DFT results

We ran GGA-PBEsol on monoclinic Y₃LuO₃S₃ (space group Pm, No. 6) and found that its average nearest-neighbor distance for yttrium atoms is 2.256 Å and its average nearest-neighbor distance for lutetium atoms is 2.200 Å.